Q: What does LAK on r2SCAN geometries give for an In atom (with a share of the trapped electrons; neighbours O at 2.08, 2.25, 2.28, 2.28 and 2.29 Å; nearest metal In at 3.01 Å; 2.08 Å from the defect) at an O vacancy (charge 0; the missing O was bonded to 3 In and 1 Ga; nearest metals In at 2.0 Å, In at 2.1 Å, In at 2.1 Å, Ga at 2.3 Å and Ga at 4.0 Å) in amorphous In-Ga-O with In:Ga = 2:1 (remark: such values missed their lab check, which had only other elements; a learned potential made the glass; it may ionize in a larger cell)?
A: The quadrupole coupling C_Q of ¹¹⁵In is -174 MHz and the field-gradient asymmetry η is 0.81.